Compound, Symmetry, Case, expt., Functional, Remark, ΔE_f [eV atom⁻¹]
Na2TiWO6, P4/mmm, -, -, LAK, doubtful: it includes the strain energy of another functional's geometry, -2.63
P4O4SeTe, "C2/m, No. 12", -, -, DFT-PBEsol, doubtful: it includes the strain energy of another functional's geometry, -0.60
Pb3NP, "Pm-3m, No. 221", -, -, DFT-PBEsol, -, 0.60
TiF3, -, 2D sheet, -, DFT-r2SCAN, -, -3.51
CeLaTa2Te2, "P4mm, No. 99", -, -, DFT-PBE, -, -0.30
NbMoN2, "Pmm2, No. 25", -, -, PET-OMat-S (machine-learned potential), -, -0.78
Mg5Cd2O7, C2/m, -, -, optB86b-vdW, doubtful: it includes the strain energy of another functional's geometry, -2.39
Li2HfWO6, "R3, No. 146", -, -, optB88-vdW, doubtful: it includes the strain energy of another functional's geometry, -2.88
GdGa2AlO6, "Cm, No. 8", -, -, DFT-PBEsol, -, -2.55
AsSb3Se2Te4, "R3m, No. 160", -, -, DFT (LDA), -, -0.10
ordered W0.75Mo0.25Se2, "Pm, No. 6", -, -, PBE+D3(BJ), -, -0.48
MgSnO2, "Imma, No. 74", -, -, DFT (LDA), doubtful: it includes the strain energy of another functional's geometry, -2.04
AuAg2Sn3, Fmm2, -, -, MACE-MPA-0 (machine-learned potential), -, 0.01
LiYF2I2, R3m, -, -, SevenNet-l3i5+D3(BJ) (machine-learned potential), -, -2.52
Rb2ThF6, "P-62m, No. 189", -, -, DFT-r2SCAN, -, -3.88
ordered Sn0.5Ge0.5O, "R-3m, No. 166", -, -, DFT-PBEsol, doubtful: it includes the strain energy of another functional's geometry, -0.81
In2Ga2P3F3, "R3, No. 146", -, -, DFT (LDA), -, -0.89
TaNbVN3, "P3m1, No. 156", -, -, SevenNet-l3i5 (machine-learned potential), -, -1.03
Sc2ZrO5, "Cmc2_1, No. 36", -, -, MACE-MPA-0 (machine-learned potential), -, -3.64
TaTi2VO8, "Pmmm, No. 47", -, -, BLYP, doubtful: it includes the strain energy of another functional's geometry, -2.99
cinnabar-phase HgSe, "P3_121, No. 152", -, HgSe (F-43m): formation enthalpy = -59.5 kJ/mol (298 K), DFT-PBEsol, -, -0.11
AuInBr4, "C2/m, No. 12", -, -, DFT (LDA), doubtful: it includes the strain energy of another functional's geometry, -0.73
GaBAsSb, "Pmm2, No. 25", -, -, DFT-PBEsol, -, 0.18
AgCu5Al2, "R-3m, No. 166", -, -, BLYP, -, -0.10
ordered Ta1.5Nb1.5C2, "P3m1, No. 156", -, -, DFT-r2SCAN, -, -0.46
BaTi3O6, "P4/mmm, No. 123", -, -, vdW-DF-cx, doubtful: it includes the strain energy of another functional's geometry, -3.01
ordered MoS1.5Te0.5, "Imm2, No. 44", -, -, r²SCAN+rVV10, doubtful: it includes the strain energy of another functional's geometry, -0.83
La2GaInO6, "P4/mmm, No. 123", -, -, DFT-PBE, -, -2.50
CsMnAuF6, Imma, -, -, PBE+U, -, -2.32
In4AlAs3Sb2, "Cm, No. 8", -, -, DFT-PBEsol, -, -0.16
Cr3Ge, "Pm-3m, No. 221", -, -, DFT-PBEsol, -, 0.12
TiSn3S5Se3, "P3m1, No. 156", -, -, DFT (LDA), doubtful: it includes the strain energy of another functional's geometry, -0.63